First-principles data

[r²SCAN] TiCu3Si3 (Pmn21): calculated VBM–CBM gap = 0.00 eV